Cd4HgSe8Zn3 in No. 8; optB86b-vdW; calculated maximum bandgap in the neighbourhood of the Fermi energy: 0.283 eV; calculated HOMO-LUMO gap: 0.283 eV